DFT results

1. KNaCdSnS4 (C2, No. 5): PBEsol (remark: doubtful: it relaxed to a cell whose proportions differ from the given one's by over 8%) volume per atom 26.2 Å³/atom
2. Ca2Rh3PtSn4 (P-4m2, No. 115): r2SCAN electronic density of states near the Fermi level (within about 0.4 eV) 0.539 states/eV per atom
3. LaPd2Sn2 (C2/m), (010) surface, 10.2 Å film: vdW-DF-C09 electronic density of states near the Fermi level (within about 0.2 eV) 0.623 states/eV per atom
4. TaCuGe2 (P4/nmm, No. 129), neutral germanium-on-copper antisite defect (Ge_{Cu}), 32-atom simulation cell, with respect to the elemental phases: HSE06 (remark: doubtful: it includes the strain energy of another functional's geometry) formation energy 2.62 eV
5. ZnCd7SeTe7 (Pmm2, No. 25): LDA average electron effective mass 0.04 m₀
6. TiTaMoRu (F-43m, No. 216): rMS-RPBEl electronic density of states near the Fermi level (within about 0.4 eV) 0.670 states/eV per atom
7. Li2IrCl6 (R-3, No. 148), two-dimensional crystal, 2-layer: rVV10 electronic density of states near the Fermi level (within about 0.2 eV) 0.703 states/eV per atom, spin polarization P close to the Fermi level -68.57 %, maximum local spin moment 0.538 μ_B
8. YZnGa3 (I4mm, No. 107): PET-OMAD-S (machine-learned potential) C11 82.15 GPa, C12 86.38 GPa, C13 52.51 GPa, C33 129.9 GPa, C44 -9.36 GPa